At the r²SCAN level, Sn2(PO4)Cl in Ama2 shows a computed E_g^dir of 3.01 eV.